Simulation summary

the reaction SiH4* → SiH3* + H* on Mo(110) precovered with 8.0 O per nm² (1.12 nm² cell) was studied in rev-vdW-DF2 (remark: this method missed its lab check on clean surfaces' barriers; the layer rearranges into a higher form than its reference, and a lower one may exist; the top lies below the separated reactants or products), where its transition-state level on the energy profile, with the gas-phase reactant as zero equals -1.95 eV.
the reaction HBr* → Br* + H* on Si-terminated C54-TiSi2(111) precovered with 8.8 Br per nm² (1.36 nm² cell) was studied in RPBE//rev-vdW-DF2 (remark: the layer has a lower arrangement that the search missed; the surface itself rearranges; the layer rearranges into a higher form than its reference, and a lower one may exist; the search may have missed a lower arrangement of the layer; may include a further rebuilding of the surface; the layer is metastable), where its transition-state level on the energy profile, with the gas-phase reactant as zero equals 1.32 eV.
the reaction NH3* → NH2* + H* on Ru(0001) precovered with 2.0 CH2CHCHCH2 per nm² (1.02 nm² cell) was studied in r2SCAN+rVV10//rev-vdW-DF2 (remark: the same calculation in rev-vdW-DF2 missed its lab check on clean surfaces' barriers; any barrier to entering the layer is left out), where its transition-state level on the energy profile, with the gas-phase reactant as zero equals 0.22 eV.
*SiF₂I₂ → *SiF₂I + *I on t-MoSi₂(112) (tetragonal phase, Si-terminated) was studied in RPBE//rev-vdW-DF2, where its transition-state level on the energy profile, with the gas-phase reactant as zero equals 0.62 eV.
O–O bond breaking (O₂* → 2 O*) on Rh(111) at an acac precoverage of 1.9 per nm² (1.57 nm² cell, acac: acetylacetonate) was studied in optB88-vdW//rev-vdW-DF2 (remark: the same calculation in rev-vdW-DF2 missed its lab check on clean surfaces' barriers; any barrier to entering the layer is left out), where its transition-state level on the energy profile, with the gas-phase reactant as zero equals -1.80 eV.
O₂* → 2 O* on O-precovered Ir(111) (5.8 O/nm²) (1.03 nm² cell) was studied in RPBE//rev-vdW-DF2 (remark: any barrier to entering the layer is left out), where its transition-state level on the energy profile, with the gas-phase reactant as zero equals -0.28 eV.
the reaction AlH2(acac)* → AlH(acac)* + H* on Al-terminated θ-CuAl2(001) (acac: acetylacetonate) was studied in rev-vdW-DF2 (remark: this method missed its lab check), where its transition-state level on the energy profile, with the gas-phase reactant as zero equals -1.48 eV.
Within RPBE//rev-vdW-DF2, the surface reaction cyclo[C(CH₂CH₃)CH₂CH₂CH₂CH](ads) → cyclo[C(CH₂CH₃)CH₂CH₂CHCH](ads) + H(ads) on NiAl(110) with mixed Al/Ni termination is found to have a transition-state level on the energy profile, with the gas-phase reactant as zero of 1.63 eV.
Within RPBE//rev-vdW-DF2, decomposition of adsorbed NCCHO to adsorbed HCO and adsorbed CN on the Cu(111) surface is found to have a transition-state level on the energy profile, with the gas-phase reactant as zero of 1.11 eV.
Within RPBE//rev-vdW-DF2, the reaction Ir(EtCp)(cod)* → Ir(cyclo[CH2CH2CHCHCH2CHCHCH])(EtCp)* + H* on Al/Ir-terminated IrAl(110) (cod: 1,5-cyclooctadiene) is found to have a transition-state level on the energy profile, with the gas-phase reactant as zero of 1.08 eV.